Calculated properties

Task: estimate the WC result for a neutral silicon monovacancy (VSi) (4-fold site) in YAlSi2 (yttrium aluminum silicide) (P-3m1, trigonal) (32-atom simulation cell).
Answer: density of states within about 0.4 eV of the Fermi level 0.337 states/eV per atom

Q: What does r2SCAN+D3(BJ)-ATM give for a neutral tellurium-on-selenium antisite (TeSe) (site 2 of 2) in Cd4Se3Te (P-4m2, tetragonal) (32-atom host supercell, chemical potentials taken from the elemental phases)?
A: The formation energy is 0.49 eV.